Simulation summary

r²SCAN gives substitutional Li on the Ga site (Li_{Ga}) (14-fold site) in cubic Ga₃CoSc (space group Pm3̄m) (sublattice concentration 1/18) an a of 6.065 angstrom, an average nearest-neighbor distance at the 14-coordinate dopant site of 3.010 angstrom and a volume change per atom of -0.421 %.

r²SCAN gives Bi substituting for Hf in Co2HfSi2 (space group I4/mmm) (1 in 5) an a of 3.753 angstrom, a c-axis length of 9.554 angstrom, an average nearest-neighbor distance at the 16-coordinate dopant site of 2.991 angstrom and a volume change per atom of 2.995 %.

r2SCAN+D3(BJ) gives Sc substituting for Hf (site 4 of 4) in Hf4ZrS2Se8 (space group P3m1) (1 in 12) an a of 3.736 angstrom, a c-axis length of 30.36 angstrom, an average nearest-neighbor distance at the 6-coordinate dopant site of 2.677 angstrom and a volume change per atom of -0.886 %.

r²SCAN predicts that substitutional Sc on the Cu site (Sc_{Cu}) (site 2 of 2) in enargite-type Cu₃SbS₄ (sublattice concentration 1/12) has an a of 7.573 angstrom, a b-axis length of 6.608 angstrom, a c-axis length of 6.365 angstrom, an average nearest-neighbor distance at the 4-coordinate dopant site of 2.462 angstrom and a volume change per atom of 2.882 %.

PBEsol predicts that Nd substituting for La in Ba2LaNbO6 (space group C2/m) (1 in 4) has an a of 10.41 angstrom, a b-axis length of 6.027 angstrom, a c-axis length of 6.112 angstrom, an average nearest-neighbor distance at the 6-coordinate dopant site of 2.319 angstrom and a volume change per atom of -0.796 %.

r2SCAN+D3(BJ) gives substitutional Cl on the Br site (Cl_{Br}) in monoclinic CuAs₇PS₇Br (space group P2₁/c) (sublattice concentration 1/4) an a of 9.617 angstrom, a b-axis length of 13.32 angstrom, a c-axis length of 13.71 angstrom, an average distance from the dopant atom to the nearest neighboring atom of 2.331 angstrom and a volume change per atom of -0.702 %.

r2SCAN+D3(BJ) predicts that substitutional O on the Se site (O_{Se}) in 2H-TaSe₂ (space group P6₃/mmc) (sublattice concentration 1/16) has an a of 3.417 angstrom, a c-axis length of 13.00 angstrom, an average nearest-neighbor distance at the 3-coordinate dopant site of 2.064 angstrom and a volume change per atom of -1.459 %.

r²SCAN predicts that substitutional Hf on the Ti site (Hf_{Ti}) in tetragonal GaIr₂Ti (space group P4/mmm) (sublattice concentration 1/8) has an a of 4.095 angstrom, a c-axis length of 3.465 angstrom, an average nearest-neighbor distance at the 12-coordinate dopant site of 2.800 angstrom and a volume change per atom of 1.099 %.

r²SCAN gives substitutional N on the O site (N_{O}) (site 3 of 4) in monoclinic ordered CuIn₀.₇₅Ga₀.₂₅O₂ (space group P2/m) (sublattice concentration 1/16) an a of 5.582 angstrom, a b-axis length of 3.225 angstrom, a c-axis length of 11.54 angstrom, an average distance from the dopant atom to the nearest neighboring atom of 1.787 angstrom and a volume change per atom of 0.229 %.

PBEsol predicts that monoclinic Ru₂Cr (space group C2/m) has an a of 9.553 angstrom, a b-axis length of 2.654 angstrom, a c-axis length of 6.213 angstrom, a crystallographic density D_x of 11.06 g/cm³, a mean nearest-neighbor separation of 2.558 angstrom and a β angle of the conventional unit cell of 104.3 degrees.

r²SCAN gives Sb substituting for Cu (site 2 of 2) in BaCu3O4 (space group Cmmm) (1 in 12) an a of 5.523 angstrom, a b-axis length of 11.08 angstrom, a c-axis length of 3.979 angstrom, an average nearest-neighbor distance at the 4-coordinate dopant site of 2.067 angstrom and a volume change per atom of 1.812 %.

r²SCAN gives substitutional Li on the Ga site (Li_{Ga}) in tetragonal GaZnTiZr (space group I4̄m2) (x_Li = 12.5%) an a of 4.206 angstrom, a c-axis length of 7.663 angstrom, an average nearest-neighbor distance at the 12-coordinate dopant site of 2.889 angstrom and a volume change per atom of 0.209 %.

r²SCAN predicts that substitutional Ge on the Pt site (Ge_{Pt}) in L12 AlPt₃ (sublattice concentration 1/24) has an a of 3.889 angstrom, an average nearest-neighbor distance at the 12-coordinate dopant site of 2.745 angstrom and a volume change per atom of -0.029 %.

HSE06 gives substitutional Ag on the K site (Ag_{K}) in tetragonal FeKO₂ (space group I4̄2d) (sublattice concentration 1/8) an a of 5.544 angstrom, a c-axis length of 8.142 angstrom, an average nearest-neighbor distance at the 4-coordinate dopant site of 2.556 angstrom and a volume change per atom of -1.797 %.

r²SCAN predicts that substitutional S on the N site (S_{N}) in trigonal ordered Ta₀.₅Nb₀.₅N (space group P3̄m1) (x_S = 25%) has an a of 2.985 angstrom, a c-axis length of 6.165 angstrom, an average nearest-neighbor distance at the 6-coordinate dopant site of 2.507 angstrom and a volume change per atom of 9.820 %.

r2SCAN+D3(BJ) gives substitutional Ce on the Hf site (Ce_{Hf}) in monoclinic HfS₃ (space group P2₁/m) (sublattice concentration 1/12) an a of 5.130 angstrom, a b-axis length of 3.631 angstrom, a c-axis length of 8.984 angstrom, an average nearest-neighbor distance at the 8-coordinate dopant site of 2.763 angstrom and a volume change per atom of 1.688 %.

r²SCAN gives substitutional Cd on the Al site (Cd_{Al}) (site 1 of 2) in orthorhombic ordered Sc₀.₂₅In₀.₂₅Al₀.₅N (space group Pmm2) (sublattice concentration 1/8) an a of 3.068 angstrom, a b-axis length of 4.444 angstrom, a c-axis length of 6.156 angstrom, an average nearest-neighbor distance at the 6-coordinate dopant site of 2.272 angstrom and a volume change per atom of 3.001 %.

r²SCAN gives tetragonal Ti₅CN₄ (space group I4/mmm) an a of 3.004 angstrom and a c-axis length of 21.27 angstrom.

r²SCAN gives substitutional Mn on the Ti site (Mn_{Ti}) in hexagonal GaNb₂Ti₂C₃ (space group P6₃/mmc) (x_Mn = 8.33%) an a of 3.119 angstrom, a c-axis length of 23.49 angstrom, an average nearest-neighbor distance at the 3-coordinate dopant site of 2.070 angstrom and a volume change per atom of -0.543 %.

r²SCAN predicts that monoclinic Ni₈PtFe₃ (space group P2/m) has an a of 5.052 angstrom, a b-axis length of 3.557 angstrom and a c-axis length of 7.974 angstrom.

r²SCAN gives Si substituting for As in SrPd2SnAs (space group Cmme) (1 in 6) an a of 6.517 angstrom, a b-axis length of 6.585 angstrom, a c-axis length of 10.14 angstrom, an average nearest-neighbor distance at the 4-coordinate dopant site of 2.425 angstrom and a volume change per atom of -0.670 %.

r²SCAN gives monoclinic Zn₅Ag₂Au₅ (space group C2/m) an a of 12.05 angstrom, a b-axis length of 3.808 angstrom and a c-axis length of 9.391 angstrom.

r²SCAN gives tetragonal W₅As₄ (space group I4/m) an a of 9.619 angstrom, a c-axis length of 3.293 angstrom, a crystallographic density D_x of 13.29 g/cm³, a mean nearest-neighbor separation of 2.525 angstrom and a shortest interatomic distance d_min of 2.491 angstrom.

r²SCAN predicts that tetragonal AlZn₄Pd₃La₂ (space group P4̄m2) has an a of 4.138 angstrom and a c-axis length of 11.33 angstrom.